Computed values

Calculations on Re-doped 2H-MoTe2 (P63/mmc) with 2% of Mo sites substituted (2.6×10²⁰ cm⁻³) (bulk layered crystal, periodic array of neutral dopants, at the undoped r2SCAN+rVV10 lattice, a competing form, site symmetry -6m2) with r²SCAN+rVV10 (remark: not checked against measurements) yield a total-energy difference relative to the preferred form with mm2 site symmetry of 0.08 eV, a mean radius R_1 of the first coordination shell of Re of 2.693 Å, a Re offset from the regular lattice position of 0.00 Å and a net magnetic moment per dopant of 0.60 μ_B.
With r2SCAN, we obtain for InAs:Cl (F-43m, N_Cl = 5.6×10²⁰ cm⁻³, 3.12% of As sites) (periodic array of neutral dopants, at the undoped r2SCAN+rVV10 lattice, second-lowest competing form, site symmetry -43m) (remark: not checked against measurements) a total-energy difference relative to the preferred form with mm2 site symmetry of 0.57 eV, a mean radius R_1 of the first coordination shell of Cl of 2.817 Å and a Cl offset from the regular lattice position of 0.00 Å.